| formula | symmetry | case | functional | result |
|---|---|---|---|---|
| tetragonal YBa2Cu3O6 | - | carbon-for-oxygen substitution (CO) (6-fold site), 8.33% C | r2SCAN meta-GGA | unit-cell edge length c 11.72 Å; mean distance between the dopant and its 2 nearest neighbours 1.585 Å; lattice volume change on a per-atom basis 2.184 % |
| Fe2PtNi(110) | Pmmm, No. 47 | 6.4 Å film | DFT (PBE) | work function Φ 4.95 eV |